Calculated properties

amorphous In-Ga-Zn oxide (In:Ga:Zn = 1:3:2), Zn atom (bonded to 5 O at 1.92 to 2.24 Å), defect-free, quenched sample 3 by LAK on r²SCAN geometries (remark: such values missed their lab check; a learned potential made the glass) -> ⁶⁷Zn C_Q 9.4 MHz
GaInZnO4 [R3m], ordered structure model by DFT-PBEsol -> dNN(Zn–O) 1.97 Å, spring constant for stretching between zinc and the closest oxygen atom 5.4 eV/Å², zinc–oxygen separation for the 2nd through 4th closest neighboring oxygen atoms 2.00 Å, bond-stretching force constant between zinc and each of its 2nd to 4th closest oxygen atoms 4.7 eV/Å², d(Zn–O) for the 5th nearest O atom 2.52 Å, Zn–O stretching force constant for the 5th nearest O atom -0.7 eV/Å²
gas-phase dissociative electron attachment e⁻ + SeHPh → SePh⁻ + H by ωB97M-V//ωB97X-D3(BJ) (remark: not checked against measurements) -> Eth (thermochemical, 0 K) 0.83 eV
diamond cubic Si [Fd-3m], Al_i defect, charge +2, spin 1/2, about Td symmetry, nucleus: Si with 4 Si at 2.35 to 2.36 Å, 4.54 Å from the atom with the most spin, mean of 12 alike by DD-PBE0 on HSE06 geometries -> atomic spin population (Voronoi partitioning) 0.009 electrons
tris(N,N'-diisopropylformamidinato)yttrium adsorbed on α-cristobalite SiO2(101) with 4.9 single silanols per nm², non-dissociative adsorption, θ = 0.61 nm⁻² by rev-vdW-DF2//r²SCAN+rVV10 (remark: the same calculation in r2SCAN+rVV10 missed its lab check) -> adsorption energy E_ads (negative = exothermic) -1.00 eV
BF2 on Ir(111) by rev-vdW-DF2 (remark: this method missed its lab check) -> E_f [HF(g)/BH3(g)/H2(g) reference] -3.79 eV
intergranular diffusion of O in fcc Rh along the (321)[-111] symmetric tilt CSL boundary (Σ7) by DFT (r2SCAN) (remark: this method missed its lab check) -> E_segr vs the solute in its ground-state site in bulk Rh (<0 = bound) -0.99 eV
a-SiBCN (8 at.% H, Si28B24N54C8H10 supercell), one NH3 molecule, diffusion bottleneck in a single cell, its center 1.47 Å from the closest atom of the guest-free glass, closest contact d(H–N) = 1.93 Å by PBE0-D3(BJ) on r²SCAN+rVV10 geometries (remark: not checked against measurements; the glass is a bond-switching model; for the intact gas, which may also react with the glass; the gas only turns or shifts at the saddle; counted from a lower form of the glass; a lower path may be missing) -> gas permeation barrier, taken as the maximum insertion energy along the easiest path through the glass with respect to the free gas 2.29 eV, diffusion energy barrier ΔE_diff (top of the easiest pathway through the glass, with the lowest-energy site as zero) 3.73 eV
bare Ru(0001), reaction Ru(tmm)(CO)3 → C7H5O3Ru* + H* (by C-H scission; Ru(tmm)(CO)3 = tricarbonyl(trimethylenemethane)ruthenium) at a full inhibitor layer of thiophene (bound by thiophene → C4H4S*; 2.5 per nm²), 1.57 nm² cell, gas at 10 Pa by transition-state theory on r²SCAN+rVV10 (remark: not checked against measurements; assumes that the H is carried off; with estimated vibrations) -> lg(r_net / s⁻¹) per site, competing pathways excluded, T = 150 °C -4.3, lg(r_net / s⁻¹) per site, competing pathways excluded, T = 250 °C -3.7, lg(r_net / s⁻¹) per site, competing pathways excluded, T = 350 °C -3.3
TaN [P-6m2], WC-type crystal, [10-10] compressive loading, cell otherwise free to relax by DFT (r2SCAN) -> lateral strain normal to both the load axis and [-12-10] at 0.8% axial compression 0.1 %, lateral strain normal to both the load axis and [-12-10] at 2% axial compression 0.3 %, lateral strain normal to both the load axis and [-12-10] at 4% axial compression 0.5 %, lateral strain normal to both the load axis and [-12-10] at 6% axial compression 0.8 %, lateral strain normal to both the load axis and [-12-10] at 8% axial compression 1.1 %, lateral strain normal to both the load axis and [-12-10] at 10% axial compression 1.3 %
the second transition state in the aqueous oxidation of the Si-Si bond of SiH(OH)2-SiH3 (a cluster model of silicon) by peracetic acid, 3 further explicit waters, etchant at 1 mol/L, multistep oxidation; at this point: Si-O forms, Si-Si breaks, O-O breaks and H transfer by B3LYP-D4/C-PCM -> internuclear distance of the scissile Si–Si bond to the leaving group 2.401 Å, magnitude of the unstable-mode frequency 120 cm^-1
beta-Si3N4 (0001) with 6.0 OH and 6.0 NH groups per nm², reaction N-H* + Hf(OtBu)4 → N-Hf(OtBu)3* + tBuOH (Hf(OtBu)4 = tetrakis(tert-butoxo)hafnium), 10 Pa gas pressure, 1.50 nm² cell by transition-state theory on ωB97M-V//r²SCAN+rVV10 (remark: r2SCAN+rVV10 missed its lab check on sticking probabilities; a higher saddle may lie on the way; the slab has a lower form; with estimated vibrations) -> lg(r_net / s⁻¹) per site, competing pathways excluded, T = 150 °C -13.0, lg(r_net / s⁻¹) per site, competing pathways excluded, T = 250 °C -11.8, lg(r_net / s⁻¹) per site, competing pathways excluded, T = 350 °C -11.0, lg(r_net / s⁻¹) per site, competing pathways excluded, T = 450 °C -10.4
amorphous In-Zn oxide (In:Zn = 2:1), O atom (neighbours Zn at 2.10 Å (which has 4 O), In at 2.13 Å (5 O), In at 2.15 Å (6 O), In at 2.21 Å (6 O)), defect-free, quenched sample 2 by DFT (r2SCAN) (remark: not checked against measurements; a learned potential made the glass) -> initial-state contribution to the O 1s binding energy shift from the average over O atoms in the defect-free film 0.27 eV
bare tungsten(110), reaction Hf(OtBu)4 → Hf(OtBu)3* + OtBu* (Hf(OtBu)4 = tetrakis(tert-butoxo)hafnium) at a full inhibitor layer of pyridine (bound by pyridine → C5H4N* + ½ H2; 4.7 per nm²), less one molecule per cell,, 1.48 nm² supercell by rev-vdW-DF2//r²SCAN+rVV10 (remark: not checked against measurements; from a constrained structure, not a true saddle; the inhibitors move aside, over an unknown barrier) -> transition-state energy relative to the separated reactants 2.60 eV, surface reaction barrier starting from the adsorbed state 3.74 eV, shift of the transition-state energy by the inhibitor, inhibited less uninhibited surface, each at its best site 4.83 eV
hydroxylated monoclinic ZrO2(-111), with 4.5 bridging OH per nm², reaction O-H* + Ru(dmpd)2 → O-Ru(dmpd)* + Hdmpd (Ru(dmpd)2 = bis(2,4-dimethylpentadienyl)ruthenium), 1.33 nm² cell, gas at 10 Pa by transition-state theory on r²SCAN+rVV10 (remark: this method missed its lab check on sticking probabilities; an upper limit) -> lg(r_net / s⁻¹) per site, competing pathways excluded, T = 150 °C -5.4, lg(r_net / s⁻¹) per site, competing pathways excluded, T = 250 °C -4.7, lg(r_net / s⁻¹) per site, competing pathways excluded, T = 350 °C -4.1, lg(r_net / s⁻¹) per site, competing pathways excluded, T = 450 °C -3.7
gaseous TiOI2, name: diiodooxotitanium by ωB97X-D3(BJ) -> harmonic wavenumber of normal mode 1 of 6 in order of increasing frequency 44 cm^-1, harmonic wavenumber of normal mode 2 of 6 in order of increasing frequency 61 cm^-1, harmonic wavenumber of normal mode 3 of 6 in order of increasing frequency 175 cm^-1, harmonic wavenumber of normal mode 4 of 6 in order of increasing frequency 225 cm^-1, harmonic wavenumber of normal mode 5 of 6 in order of increasing frequency 402 cm^-1, harmonic wavenumber of normal mode 6 of 6 in order of increasing frequency 1139 cm^-1
elementary step AlH(CH3)2Br* + ScBr2* → AlH(CH3)Br* + Sc(CH3)Br2* on Al/Sc-terminated Al3Sc(111) by r²SCAN+rVV10//rev-vdW-DF2 (remark: this method puts whole depositions too far uphill) -> ΔE of reaction with adsorbates at infinite separation -0.18 eV
the gas-phase reaction NH3 + SiH(NH2)3 → H2 + Si(NH2)4, second reactant: a molecular model of a hydride on nitride; surface modeled: silicon nitride by PW6B95-D3(BJ)//ωB97X-D3(BJ) (remark: not checked against measurements) -> 298 K activation enthalpy for the singlet channel measured from the separated-reactant asymptote 132.3 kJ/mol
α-As2Te3 [C2/m], interstitial P by hybrid DFT (HSE06) (remark: this charge state isn't settled) -> nearest-neighbor P-Te distance (charge state +3) 2.44 Å, nearest-neighbor P-As distance (charge state -1) 2.39 Å
gaseous TaH2Cl2⁻, triplet, anion of: dichlorodihydridotantalum by ωB97X-D3(BJ) -> ZPE 0.341 eV, minimum harmonic frequency ω_min 64 cm^-1, max. harmonic vib. freq. 1735 cm^-1
clean InP(111)A-(2×2) surface, reaction Zn(C2H5)2(g) → ZnC2H5* + C2H5* (dissociative adsorption; ZnC2H5 goes to the P atom and C2H5 to the In atom) at two bonded surface atoms (bare In and bare P), 1.80 nm² surface cell by r²SCAN+rVV10 (remark: not checked against measurements) -> precursor-state adsorption energy before reaction (negative = bound) -0.77 eV, reaction energy with the separated reactants as the zero of energy, to the product -2.18 eV
the gas-phase dissociative electron attachment e⁻ + GaH3(py) → GaH2(py)⁻ + H, py: pyridine by B2GP-PLYP-D3(BJ)//ωB97X-D3(BJ) (remark: not checked against measurements; a ground state's spin is unsure) -> Eth (thermochemical, 0 K) 2.86 eV
amorphous Al2O3 with 7.2 OH per nm², reaction [C2H2N3]* + Mo(CO)6 → [C2H2N3]Mo(CO)5* + CO at a full inhibitor layer of 1,2,4-triazole (bound by triazole + OH* → C2H2N3* + H2O; 2.7 per nm²), less one molecule per cell,, 1.11 nm² cell by r²SCAN+rVV10 (remark: not checked against measurements; one patch of a glass that a learned potential made; the separated products may be too high; the slab has a lower form) -> reaction energy to the fully separated products, referenced to the separated reactants 0.17 eV
ZrO2:Sc (6.25 cat%) in the monoclinic P21/c phase with compensating V_O on 1.56% of sites, epitaxially strained to the (111) plane of the polar phase at 0% biaxial strain, in its own lowest-energy orientation, single Zr30Sc2O63 SQS by DFT-PBEsol (remark: not checked against measurements; the monoclinic phase is strongly distorted) -> mean static k value at fixed strain 27.3, εzz(0) at fixed strain, z along the film normal, long axis ≈55° and twofold axis ≈55° from z, z within its acute angle 23.6, ε∞ (mean) 5.25, lowest principal static dielectric constant at constant strain 18.4, intermediate principal static dielectric constant (strain-clamped) 25.4, greatest principal value of the static relative permittivity tensor at zero strain change 38.3